1. Ga for Ge in plane 3 (site 5, with 2 Ge and 2 Si as neighbours) at a contact of amorphous Ti0.50(Si,Ge)0.50 on Si0.5Ge0.5, wide sample 7: a tunnelling model on r2SCAN (our DFT code, on VASP's structure) log₁₀ of the contact resistance-area product in Ω·cm² -9.31